First-principles data

[optB88-vdW//r2SCAN+rVV10] non-crystalline Si3N4 with 4.3 surface NH2 and 4.3 surface NH per square nanometer, reaction N-H* + HfCl4 → N-HfCl3* + HCl at a full inhibitor layer of benzoic acid (bound by PhCOOH + NH2* → C7H5O2* + NH3; 4.3 per nm²), less one molecule per cell,, 1.16 nm² cell (remark: not checked against measurements; its edge-sharing tetrahedra may be unusually reactive; one patch of a glass that a learned potential made; the slab has a lower form): ΔE_TS (vs. separated reactants) = 0.99 eV, transition-state energy relative to the adsorbed state = 1.75 eV, shift of the transition-state energy by the inhibitor, inhibited less uninhibited surface, each at its best site = 2.21 eV, final-state energy with products adsorbed, relative to reactants at infinite separation = 0.84 eV, reaction energy to the fully separated products, referenced to the separated reactants = 0.45 eV
[optB88-vdW//r2SCAN+rVV10] clean Ru(0001), reaction Hf(NMe2)4 → Hf(NMe2)3* + NMe2* (Hf(NMe2)4 = tetrakis(dimethylamido)hafnium) at a full inhibitor layer of 1,3-dimethylimidazol-2-ylidene (bound by IMe → C5H7N2* + ½ H2; 3.8 per nm²), less one molecule per cell,, 1.57 nm² cell (remark: not checked against measurements; from a constrained structure, not a true saddle): ΔE_TS (vs. separated reactants) = 4.18 eV, transition-state energy relative to the adsorbed state = 5.40 eV, shift of the transition-state energy by the inhibitor, inhibited less uninhibited surface, each at its best site = 6.74 eV
[optB88-vdW//r2SCAN+rVV10] bare W(110), reaction [C4H3N]H* + Hf(NMe2)4 → [C4H3N]Hf(NMe2)3* + HNMe2 (Hf(NMe2)4 = tetrakis(dimethylamido)hafnium) at a full inhibitor layer of pyrrole (bound by pyrrole → C4H4N* + ½ H2; 4.7 per nm²), less one molecule per cell,, 1.48 nm² cell (remark: not checked against measurements): ΔE_TS (vs. separated reactants) = -0.82 eV, transition-state energy relative to the adsorbed state = 0.50 eV, final-state energy with products adsorbed, relative to reactants at infinite separation = -1.17 eV, reaction energy to the fully separated products, referenced to the separated reactants = -0.93 eV
[r2SCAN+rVV10] clean Cu(111), reaction HfI4 → HfI3* + I* at a full inhibitor layer of acetic acid (bound by AcOH → C2H3O2* + ½ H2; 6.7 per nm²), less one molecule per cell,, 1.48 nm² cell (remark: not checked against measurements; from a constrained structure, not a true saddle; the inhibitors move aside, over an unknown barrier; the top may be a constrained point on the way into the layer): ΔE_TS (vs. separated reactants) = -0.18 eV, shift of the transition-state energy by the inhibitor, inhibited less uninhibited surface, each at its best site = 2.45 eV
[HSE06-D3(BJ)//r2SCAN+rVV10] methylated amorphous SiO2 with 2.8 Si-CH3/nm² and 1.4 OH/nm² (model of SiOCH), reaction O-[C3H9Si]* + Ru(EtCp)(dmpd) → O-Ru(EtCp)* + [C3H9Si]dmpd (Ru(EtCp)(dmpd) = (2,4-dimethylpentadienyl)(ethylcyclopentadienyl)ruthenium) at a full inhibitor layer of (dimethylamino)trimethylsilane (bound by SiMe3(NMe2) + H* → SiC3H9* + C2H7N; 0.7 per nm²), 1.45 nm² cell (remark: not checked against measurements; one patch of a glass that a learned potential made; the slab may have a lower form): ΔE_TS (vs. separated reactants) = 2.68 eV, transition-state energy relative to the adsorbed state = 3.46 eV, final-state energy with products adsorbed, relative to reactants at infinite separation = 1.33 eV, reaction energy to the fully separated products, referenced to the separated reactants = 2.85 eV
[r2SCAN+rVV10] clean (100)-oriented TiN surface, reaction [C2H3O2]* + MoCp2H2 → H* + [C2H3O2]MoH(C5H5)2* (MoCp2H2 = bis(cyclopentadienyl)dihydridomolybdenum) at a full inhibitor layer of acetic acid (bound by AcOH → C2H3O2* + ½ H2; 5.6 per nm²), 1.78 nm² cell (remark: not checked against measurements; a higher saddle may lie on the way; an unconfirmed saddle): ΔE_TS (vs. separated reactants) = 2.71 eV, transition-state energy relative to the adsorbed state = 3.26 eV
[r2SCAN+rVV10] Al2SiO5 in the amorphous state, reaction Si-O + H2O → Si-OH + H-O of one molecule with one Si-O bond, at one 1.6 Å bond picked as typical, with the attacked Si bonded to 4 O, and the leaving O to 2 Si at an angle of 137° to the bond (remark: barely checked against measurements; a learned potential made the glass; other bonds change too; probably about 0.2 eV too low, to judge by coupled cluster on molecules; the search is unsure in glasses with a metal; the attacked bond doesn't fully break; a higher saddle may lie on the way): E_TS (vs. free gas + empty glass) = 1.55 eV
[r2SCAN+rVV10] a-Al2O3 (7.2 OH/nm²), reaction pyrrole → NC4H4* + H* (by N-H scission), 1.11 nm² cell (remark: this method missed its lab check on barriers; one patch of a glass that a learned potential made; the slab has a lower form): ΔE_TS (vs. separated reactants) = 0.28 eV
[PBE0-D3(BJ) on r2SCAN+rVV10 geometries] hydrogenated silicon-rich silicon nitride (SRN, a-SiN:H, H atomic fraction 13%) represented by Si52N56H16, reaction Si-N + H2 → Si-H + H-N of one molecule with one Si-N bond, lowest found in a search over such bonds (remark: barely checked against measurements; the glass is a bond-switching model; probably about 0.2 eV too low, to judge by coupled cluster on molecules): E_TS (vs. free gas + empty glass) = 1.07 eV
[HSE06-D3(BJ)//r2SCAN+rVV10] a-HfO2 (6.7 OH/nm²), reaction O-[C3H9Si]* + Hf(NMe2)4 → O-Hf(NMe2)3* + [C3H9Si]NMe2 (Hf(NMe2)4 = tetrakis(dimethylamido)hafnium) at a full inhibitor layer of chlorotrimethylsilane (bound by SiMe3Cl + H* → SiC3H9* + HCl; 2.5 per nm²), less one molecule per cell,, 1.19 nm² cell (remark: not checked against measurements; from a constrained structure, not a true saddle; one patch of a glass that a learned potential made; other bonds change too): ΔE_TS (vs. separated reactants) = -0.18 eV, transition-state energy relative to the adsorbed state = 1.10 eV
[r2SCAN+rVV10] clean Mo(110), reaction Hf(NMe2)4 → Hf(NMe2)3* + NMe2* (Hf(NMe2)4 = tetrakis(dimethylamido)hafnium) at a full inhibitor layer of bis(dimethylamino)dimethylsilane (bound by SiMe2(NMe2)2 → SiC6H17N2* + ½ H2; 2.0 per nm²), 1.54 nm² cell (remark: not checked against measurements; from a constrained structure, not a true saddle; the inhibitors move aside, over an unknown barrier): ΔE_TS (vs. separated reactants) = 3.14 eV, transition-state energy relative to the adsorbed state = 3.82 eV, shift of the transition-state energy by the inhibitor, inhibited less uninhibited surface, each at its best site = 6.34 eV
[rev-vdW-DF2 on r2SCAN+rVV10 geometries] amorphous porous organosilicate (SiCOH) with a 2:3 molar ratio of methyl groups to silicon (Si27C18O45H54 structural model), reaction Si-CH3 + HF → Si-F + CH4 of one molecule with one Si-CH3 bond, at one 1.84 Å bond picked for a low transition state, with the attacked Si bonded to O at 1.62, O at 1.62, O at 1.63 and C at 1.84 Å, and the leaving C to H at 1.09, H at 1.10, H at 1.10 and Si at 1.84 Å at angles of 110°, 111° and 111° to the bond (remark: barely checked against measurements; the glass is a bond-switching model; probably about 0.2 eV too low, to judge by coupled cluster on molecules): E_TS (vs. free gas + empty glass) = 1.31 eV, E_TS − E(lowest state of the molecule beside the bond) = 1.71 eV
[ωB97M-V//r2SCAN+rVV10] hydroxylated m-ZrO2(-111) with 4.5 bridging OH/nm², reaction O-[C5H13O2Si]* + Ru(EtCp)2 → O-Ru(EtCp)* + [C5H13O2Si]EtCp* (Ru(EtCp)2 = bis(ethylcyclopentadienyl)ruthenium) at a full inhibitor layer of trimethoxy(propyl)silane (bound by Si(nPr)(OMe)3 + H* → SiC5H13O2* + CH4O; 2.3 per nm²), less one molecule per cell,, 1.33 nm² cell (remark: not checked against measurements): ΔE_TS (vs. separated reactants) = 2.90 eV, transition-state energy relative to the adsorbed state = 4.29 eV, final-state energy with products adsorbed, relative to reactants at infinite separation = 2.81 eV